DFT results

DFT-r2SCAN run on CdCaF4 (space group No. 123) finished: largest normal-mode wavenumber at the simulation cell's Brillouin-zone center = 404.1 cm⁻¹, E_mix (ref. CaF2 and CdF2, both Fm-3m) = 2.406 meV per atom
DFT-HSE06 run on SnCa2Se4 (space group No. 55) finished: largest normal-mode wavenumber at the simulation cell's Brillouin-zone center = 243.9 cm⁻¹
DFT-PBEsol run on PtMg2 (space group Fm-3m) finished: largest normal-mode wavenumber at the simulation cell's Brillouin-zone center = 304.9 cm⁻¹
r²SCAN+rVV10 run on CrMnTaS6 (space group No. 8) finished: largest normal-mode wavenumber at the simulation cell's Brillouin-zone center = 399.9 cm⁻¹, highest spin moment of any atom = 3.159 μ_B
DFT-r2SCAN run on PbLaS2Cl (space group No. 11) finished: largest normal-mode wavenumber at the simulation cell's Brillouin-zone center = 279.7 cm⁻¹
rVV10 run on GaTeH (space group No. 1) finished: largest normal-mode wavenumber at the simulation cell's Brillouin-zone center = 4260 cm⁻¹
PET-OMAD-S (machine-learned potential) run on Ga2Zr2La (space group No. 69) finished: largest normal-mode wavenumber at the simulation cell's Brillouin-zone center = 214.3 cm⁻¹
DFT-HSE06 run on ScAlN2 (space group Cmmm) finished: largest normal-mode wavenumber at the simulation cell's Brillouin-zone center = 799.8 cm⁻¹